At the r²SCAN+rVV10 level, CsLaZnTe3 (Cmcm, orthorhombic) shows a shortest Zn–Te bond length of 2.64 angstrom, a shortest La–Te bond length of 3.18 angstrom and a shortest Cs–Te bond length of 3.81 angstrom.
According to r²SCAN+rVV10, Ca(OH)2 (P-3m1, trigonal) has a shortest O–H bond length of 0.96 angstrom and a shortest Ca–O bond length of 2.36 angstrom.
At the r2SCAN meta-GGA level, V2O3(SeO4)2 (C2/c, monoclinic) shows a shortest V–O bond length of 1.56 angstrom and a shortest Se–O bond length of 1.61 angstrom.
At the r²SCAN+U level, GaVF6 (R-3) shows a shortest Ga–F bond length of 1.89 angstrom and a shortest V–F bond length of 1.94 angstrom.
According to r2SCAN meta-GGA, Sr2CaPtO6 (P21/c, monoclinic) has a shortest Pt–O bond length of 1.95 angstrom, a shortest Ca–O bond length of 2.25 angstrom and a shortest Sr–O bond length of 2.53 angstrom.
According to r2SCAN meta-GGA, K4Zr5O12 (P-3m1, trigonal) has a shortest Zr–O bond length of 1.97 angstrom and a shortest K–O bond length of 2.67 angstrom.
At the r²SCAN+rVV10 level, ZrS2 (P63mc) shows a shortest Zr–S bond length of 2.57 angstrom.
At the r2SCAN meta-GGA level, sillimanite-type LiZn(SO4)F shows a shortest S–O bond length of 1.47 angstrom, a shortest Zn–O bond length of 1.98 angstrom, a shortest Zn–F bond length of 1.99 angstrom and a shortest Li–F bond length of 2.03 angstrom.
According to r2SCAN meta-GGA, Li2Si3O7 (Pbcm, orthorhombic) has a shortest Si–O bond length of 1.58 angstrom and a shortest Li–O bond length of 1.91 angstrom.
According to r2SCAN meta-GGA, CsIn5S8 (C2/m) has a shortest In–S bond length of 2.48 angstrom and a shortest Cs–S bond length of 3.52 angstrom.
At the r²SCAN+rVV10 level, Ba4OCl6 (P63mc, hexagonal) shows a shortest Ba–O bond length of 2.50 angstrom and a shortest Ba–Cl bond length of 3.12 angstrom.
At the r²SCAN+U level, La3Fe2O10 (C2/m, monoclinic) shows a shortest Fe–O bond length of 1.82 angstrom and a shortest La–O bond length of 2.39 angstrom.